DFT results

WC predicts that the (110) surface plane of tin disulfide (SnS2) (space group I-42d) (slab thickness = 7.8 Å) has an ionization energy of 6.37 eV. In the lab, SnS2 (P-3m1) shows an ionisation energy of 6.44 eV (single crystal, 300 K, slight surface contamination, possible band bending, XPS). RPBE gives the (100) surface plane of ordered Cd0.8Hg0.2Te (space group I-4) (slab thickness = 5.1 Å) an ionization energy of 5.05 eV. HSE06@PBE predicts that the (010) surface of InGaPAs (space group Pm) (14.2 Å film) has an ionization energy of 5.41 eV. DFT-LDA gives the (100) surface plane of ordered In0.5Ga0.5S0.5Te0.5 (space group Pmn2_1) (slab thickness = 8.2 Å) an ionization energy of 5.49 eV.